formula & symmetry & case & functional & remark & result \\
\hline
alpha-aluminium oxide & R-3c & magnesium incorporated on the aluminum sublattice complexed with carbon incorporated on the oxygen sublattice (MgAl–CO), most stable geometry for each charge state & HSE06 & the supercell may bias an open shell's anisotropy; not checked against measurements & slope of the defect formation energy versus biaxial strain in the (001) plane (tensile positive) for charge state 0 -292 meV/%; dE_f/dε for uniaxial stress ∥ [100] (ε > 0 in tension, q = 0, min. over orientations) -151 meV/%; dE_f/dε for uniaxial stress ∥ [100] (ε > 0 in tension, q = 0, max. over orientations) -74 meV/% \\
quartz (silicon(IV) oxide) & P3_221 & zirconium incorporated on the silicon sublattice complexed with tin incorporated on the silicon sublattice (ZrSi–SnSi), most stable geometry for each charge state & DD-r2SCAN & the supercell may bias an open shell's anisotropy; not checked against measurements & biaxial strain coefficient of the formation energy ((001) plane, tensile strain positive) in charge state +1, Fermi energy at the valence-band maximum -68 meV/%; lowest slope of formation energy vs. tensile strain among defect orientations, uniaxial stress along [100], charge +1, Fermi level at the valence band maximum -59 meV/%; max. dE_f/dε over orientations (uniaxial stress ∥ [100], tensile ε > 0, q = +1, EF = E_VBM) 23 meV/% \\
rutile tin(IV) oxide & - & gold incorporated on the tin sublattice (AuSn), most stable geometry for each charge state & r²SCAN & the supercell may bias an open shell's anisotropy; not checked against measurements & slope of the defect formation energy versus biaxial strain in the (001) plane (tensile positive) for charge state 0 50 meV/%; ∂E_form/∂ε for [100] uniaxial loading with free lateral relaxation, tensile strain positive, charge 0 10 meV/% \\
monoclinic zirconium oxide & P2_1/c & chlorine incorporated on the oxygen sublattice complexed with aluminum incorporated on the zirconium sublattice (ClO–AlZr), most stable geometry for each charge state & HSEsol & the supercell may bias an open shell's anisotropy; unreliable, as a carrier is only weakly bound; not checked against measurements & biaxial strain coefficient of the formation energy ((001) plane, tensile strain positive) in charge state -1, Fermi energy at the valence-band maximum -18 meV/%; ∂E_form/∂ε for [100] uniaxial loading with free lateral relaxation, tensile strain positive, charge -1, Fermi energy at the VBM -76 meV/% \\